Simulation summary

* Ta3Fe (Fm-3m): PET-OMat-S (machine-learned potential) ΔH_mix from the Im-3m end members Ta and Fe 21.86 meV/atom